formula; space group; case; functional; S (300 K, doping 1e+18 cm⁻³) [μV K⁻¹]; S (300 K, doping 1e+19 cm⁻³) [μV K⁻¹]; S (300 K, doping 1e+20 cm⁻³) [μV K⁻¹]; S (300 K, doping 1e+21 cm⁻³) [μV K⁻¹]
Ba2Sr(BO3)2; C2/m; holes; r2SCAN+SOC; 675; 477; 281; 118